Simulation summary

- rhombohedral NaPrSe₂ (space group R-3m): r2SCAN+rVV10 C11 89.1 GPa, C12 24.5 GPa, C13 22.4 GPa, C33 53.6 GPa, C44 23.5 GPa, C14 4.8 GPa